DFT results

Ta(NH$_2$)I$_3$* → Ta(NH)I$_3$* + H* on the N-terminated ε-TaN(10-11) surface by harmonic transition-state theory on r2SCAN+rVV10//rev-vdW-DF2 (remark: the same calculation in rev-vdW-DF2 missed its lab check on barriers; the barrier may be far too high, as the path may not begin at the reactant's lowest pose; no saddle was found on the path; a reactant or product has no intact minimum; further bonds break past the saddle) -> log10(k$_1$/s⁻¹), forward step, T = 200 °C 6.6, log10(k$_1$/s⁻¹), forward step, T = 300 °C 7.8, log10(k$_1$/s⁻¹), forward step, T = 400 °C 8.7
bare silicon (001) wafer surface, 2×1 reconstructed, reaction SiH3CH3(g) → SiH2CH3* + H* (dissociative adsorption; SiH2CH3 goes to the C atom and H to the Si atom) at the two atoms of one dimer (bare Si and bare C), A = 2.36 nm² per surface cell by RPBE//r2SCAN+rVV10 (remark: not checked against measurements) -> adsorption energy of the reactant before it reacts (negative values mean binding) 0.05 eV, E(product) − E(separated reactants) -1.50 eV
a-Si$_3$N$_4$ slab terminated by NH$_2$ (4.3 nm⁻²) and NH (4.3 nm⁻²), reaction [C5H7O2]* + MoO2Br2 → Br* + [C5H7O2]MoO2Br at a full inhibitor layer of acetylacetone (enol) (bound by Hacac + NH2* → C5H7O2* + NH3; 3.4 per nm²), 1.16 nm² supercell, gas pressure 10 Pa by transition-state theory on HSE06-D3(BJ)//r2SCAN+rVV10 (remark: not checked against measurements; a higher saddle may lie on the way; its edge-sharing tetrahedra may be unusually reactive; one patch of a glass that a learned potential made; the slab has a lower form; with estimated vibrations) -> log10 of the rate constant from the adsorbed state in s⁻¹ at 400 °C -14.3
gas-phase dissociative ionization e⁻ + RuCp(CO) → Ru(CO)⁺ + Cp + 2 e⁻ by CCSD(T)//ωB97X-D3(BJ) (remark: not checked against measurements; a large triples correction) -> thermochemical threshold at 0 K 11.36 eV
HfAl$_2$O$_5$ with an amorphous structure, reaction Hf-O + HF → Hf-F + H-O of one molecule with one Hf-O bond, a single bond of length 2.12 Å selected for low TS energy, target Hf bound to 6 O, departing O bound to 2 Al plus 1 Hf at 100° and 106° from the bond by PBE0-D3(BJ) on r2SCAN+rVV10 geometries (remark: a learned potential made the glass) -> calculated E$_{LUMO}$ − E$_{HOMO}$ at Γ for the starting cell without the molecule 6.58 eV
CsCl-type NiAl Σ3 (112)[1-10] symmetric tilt boundary with P replacing Al, 1.24 at/nm² of solute by DFT-PBEsol (remark: not checked against measurements) -> E$_{seg}$ at the most stable site vs. the same site type in bulk NiAl (negative if bound) -0.36 eV
bare Ru(0001) slab, tetrakis(ethylmethylamido)hafnium adsorbed on a full inhibitor layer of (dimethylamino)trimethylsilane (bound by SiMe3(NMe2) → SiC5H14N* + ½ H2; 1.9 per nm²), less one molecule per cell,, A = 1.57 nm² per cell by r2SCAN+rVV10 (remark: the inhibitors move aside, over an unknown barrier) -> shortest distance from the molecule's Hf to the surface's Ru 2.83 Å, precursor Hf height above the top non-hydrogen atom of the undisturbed layer -2.1 Å, net QTAIM (Bader) charge of the adsorbed species 0.00 e
gas-phase reaction SiH3N(C(CH3)(NCH(CH3)2))(CH(CH3)2) → SiH3N(C(CH3)(NCH(CH3)2))(CHCH3) + CH3 by a collision-limit estimate on r2SCAN-D4//PBE0-D3(BJ) with Lindemann falloff (remark: not checked against measurements) -> log₁₀ k$_{ub}$ (s⁻¹), upper bound at T = 300 °C and p(N$_2$) = 100 Pa -5.5
tetragonal (P42/nmc) phase of ZrO$_2$ with cation-site Ga on 6.25% of cation sites and anion-site F on 3.12% of anion sites, 0 GPa, Zr$_{30}$Ga$_2$O$_{62}$F$_2$ quasirandom supercell, single configuration by DFT (LDA) (remark: not checked against measurements) -> calculated E$_g$ (counting any defect levels) 4.06 eV
zinc-blende GaP (F-43m, No. 216), Ga vacancy, charge -2, spin 1/2, about C3v symmetry, nucleus: Ga with 4 P at 2.33 to 2.40 Å, 5.8 Å from the atom with the most spin, mean of 3 alike by PBEsol on HSE06 geometries -> Voronoi spin population of the atom 0.012 electrons
TiN (Fm-3m), in shear on (001) along [100], other stresses relaxed by DFT-PBEsol -> Cauchy shear stress at 1.4% shear strain 2.47 GPa, Cauchy shear stress at 3.5% shear strain 6.10 GPa, Cauchy shear stress at 7% shear strain 12.0 GPa, Cauchy shear stress at 10.5% shear strain 17.8 GPa, Cauchy shear stress at 14% shear strain 23.5 GPa, Cauchy shear stress at 17.5% shear strain 29.0 GPa
a-SiO$_2$ with an OH site density of 4.1 sites/nm², reaction C5H13O2Si* + H2O → C5H14O3Si + H* at a full inhibitor layer of trimethoxy(propyl)silane (bound by Si(nPr)(OMe)3 + H* → SiC5H13O2* + CH4O; 2.8 per nm²), 1.45 nm² supercell, gas pressure 10 Pa by transition-state theory on r2SCAN+rVV10 (remark: this method missed its lab check on layers' densities and losses; one patch of a glass that a learned potential made; the slab has a lower form) -> Arrhenius activation energy of the reaction from the adsorbed state at 250 °C 1.28 eV, log10 of the attempt frequency for reaction from the adsorbed state in s⁻¹ at 250 °C 11.4, log10 of the rate constant from the adsorbed state in s⁻¹ at 250 °C -0.9, log k$_b$ (base 10, backward reaction, s⁻¹) at 250 °C 4.5, log10 of the reactive sticking probability at 250 °C -13.5